Calculations on CsRb3F4 in Pm-3m, No. 221 with PET-OMAD-S (machine-learned potential) yield an incompressibility of 27 GPa. Calculations on Pt2CuAg in P4/mmm, No. 123 with EAM (force field) yield an incompressibility of 215 GPa.